At the r2SCAN+rVV10 level, polar orthorhombic (Pca21) Hf0.5Zr0.5O2 with Ca on 3.12% of the cation sites and compensating vacancies on 1.56% of the O sites ((111) film at +2% biaxial strain, one quasi-random Zr16Hf15CaO63 cell, uniform polarization reversal through the tetragonal structure) (remark: not checked against measurements; the tetragonal structure is no minimum here, so the path may pass by others) shows a ΔEsw (switching barrier) of 31.4 meV per formula unit, a reaction energy of polarization switching, E_final − E_initial, without dopant rearrangement of 9.0 meV per formula unit, a Psp (half the switching charge along c) of 43.2 μC cm⁻² and an out-of-plane spontaneous polarization of 24.5 μC cm⁻². At the PBEsol level, polar orthorhombic (Pca21) ZrO2 with Ba on 3.12% of the cation sites and compensating vacancies on 1.56% of the O sites ((111) thin film, +3% epitaxial strain, one Zr31BaO63 SQS supercell, lowest unconstrained path found for ferroelectric switching of 32 f.u.) (remark: not checked against measurements) shows a ΔEsw (switching barrier) of 14.3 meV per formula unit. At the r2SCAN+rVV10 level, the noncentrosymmetric orthorhombic Pca2₁ polymorph of HfO2 ((001) orientation, +3% biaxial strain, uniform P reversal, polar ↔ spacer layer exchange) (remark: not checked against measurements) shows a ΔEsw (switching barrier) of 51.9 meV per formula unit and a Psp (half the switching charge along c) of 41.3 μC cm⁻². According to PBEsol, wurtzite Al0.67Sc0.33N with compensating vacancies on 2.08% of the cation sites and compensating vacancies on 2.08% of the N sites (stress-free, one quasi-random Al31Sc16N47 cell, lowest unconstrained path found for polarization reversal in 48 formula units) (remark: not checked against measurements) has a ΔEsw (switching barrier) of 43.4 meV per formula unit. According to PBEsol, polar orthorhombic (Pca21) Hf0.5Zr0.5O2 with Gd on 6.25% of the cation sites and compensating vacancies on 1.56% of the O sites ((111) film at +2% biaxial strain, one quasi-random Hf15Zr15Gd2O63 cell, uniform polarization reversal with oxygen crossing the cation planes, through Pbcm) (remark: not checked against measurements) has a ΔEsw (switching barrier) of 155.9 meV per formula unit, a reaction energy of polarization switching, E_final − E_initial, without dopant rearrangement of -2.7 meV per formula unit and a Psp (half the switching charge along c) of 69.6 μC cm⁻². At the LDA level, polar orthorhombic (Pca2_1) ZrO2, La on 6.25% of cation sites, Si on 3.12% of cation sites, compensating O vacancies on 1.56% of O sites (stress-free, one Zr29La2SiO63 SQS, homogeneous ferroelectric reversal along the tetragonal-mediated path) (remark: not checked against measurements; probably an upper bound) shows a ΔEsw (switching barrier) of 25.4 meV per formula unit. At the PBEsol level, polar orthorhombic Hf0.5Zr0.5O2 (space group Pca2_1) with 6.25% of the cations replaced by Sc and 6.25% by Ta (stress-free cell, one SQS of composition Hf14Zr14Sc2Ta2O64, uniform +P to -P reversal, polar ↔ spacer layers) (remark: not checked against measurements; another path to the same state is lower) shows a ΔEsw (switching barrier) of 87.5 meV per formula unit. At the LDA level, Pca21-phase ZrO2 with Mo on 12.5% and vacancies on 6.25% of the cation sites, the vacancies compensating the dopant charge (stress-free, one Zr26Mo4O64 SQS, homogeneous ferroelectric reversal along the tetragonal-mediated path) (remark: not checked against measurements; the tetragonal structure is distorted) shows a ΔEsw (switching barrier) of 89.5 meV per formula unit, a reaction energy of polarization switching, E_final − E_initial, without dopant rearrangement of 35.0 meV per formula unit and a Psp (half the switching charge along c) of 54.9 μC cm⁻². According to HSE06 on r2SCAN+rVV10 geometries, polar orthorhombic (Pca21) HfO2 with Ca on 3.12% of the cation sites and compensating vacancies on 1.56% of the O sites (stress-free cell, one SQS of composition Hf31CaO63, uniform +P to -P reversal, polar ↔ spacer layers) (remark: not checked against measurements; may be too low, as this method's own top may lie elsewhere; another path to the same state is lower) has a ΔEsw (switching barrier) of 57.9 meV per formula unit. According to PBEsol, polar orthorhombic ZrO2 (space group Pca2_1) with 12.5% of the cations replaced by Lu and 12.5% by Nb (stress-free, one Zr24Lu4Nb4O64 SQS, homogeneous ferroelectric reversal, oxygen shifting across the cation planes via the Pbcm phase) (remark: not checked against measurements) has a ΔEsw (switching barrier) of 126.4 meV per formula unit, a reaction energy of polarization switching, E_final − E_initial, without dopant rearrangement of 0.0 meV per formula unit and a Psp (half the switching charge along c) of 66.1 μC cm⁻². At the LDA level, Ge-doped wurtzite Al0.67Sc0.33N with Ge on 12.5% of cation sites and charge-compensating vacancies on 4.17% of cation sites (zero stress, single Al24Sc16Ge6N48 SQS, lowest-energy unconstrained switching path found, 48 f.u. reversed) (remark: not checked against measurements) shows a ΔEsw (switching barrier) of 42.4 meV per formula unit. According to r2SCAN+rVV10, Sc-substituted wurtzite GaN (33.3% of all cation sites) with substitution limited to every second c-plane cation layer (stress-free conditions, Ga32Sc16N48 computational cell, 48 formula units reversing polarization by the lowest-barrier unconstrained path located) (remark: not checked against measurements) has a ΔEsw (switching barrier) of 88.0 meV per formula unit. At the LDA level, polar orthorhombic (Pca21) HfO2 with Zr on 50% of the cation sites, with the dopants filling adjacent cation planes in turn, normal to the polar phase's a axis (stress-free, Hf16Zr16O64 cell, lowest unconstrained path found for polarization reversal in 32 formula units) (remark: not checked against measurements) shows a ΔEsw (switching barrier) of 53.9 meV per formula unit. According to PBEsol, wurtzite AlN with In on 8.33% of the cation sites, with the dopants confined to every second basal plane (stress-free, Al44In4N48 cell, lowest unconstrained path found for polarization reversal in 48 formula units) (remark: not checked against measurements) has a ΔEsw (switching barrier) of 92.4 meV per formula unit. According to LDA, B-substituted wurtzite Al0.75Sc0.25N (8.33% cation-site substitution) ((0001) thin film, +1% epitaxial strain, one Al32Sc12B4N48 SQS supercell, lowest unconstrained path found for ferroelectric switching of 48 f.u.) (remark: not checked against measurements) has a ΔEsw (switching barrier) of 37.4 meV per formula unit. At the r2SCAN level, wurtzite GaN with La on 25% of the cation sites (stress-free, one quasi-random Ga36La12N48 cell, lowest unconstrained path found for polarization reversal in 48 formula units) (remark: not checked against measurements) shows a ΔEsw (switching barrier) of 50.4 meV per formula unit.